{"compound": "amorphous InGaZnO4 cooled from the melt at 270 K/ps", "system": "O atom (bonded to 1 In, 1 Ga and 1 Zn; 2.79 Å from the defect) at an O vacancy with one H 3.6 Å away (charge -1; as H on metal; the missing O was bonded to 2 In and 1 Ga; the metals nearest to the vacant site are Zn at 1.5 Å, In at 1.9 Å, Zn at 2.1 Å, Zn at 2.6 Å and Ga at 3.0 Å)", "method": "HSE06 on r2SCAN geometries", "remark": "such values missed their lab check; a learned potential made the glass; metals trap two of the electrons, and in HSE06 such forms are almost never as stable as charge +1; includes a lasting rearrangement of the glass", "quadrupole coupling C_Q of ¹⁷O [MHz]": 6.37}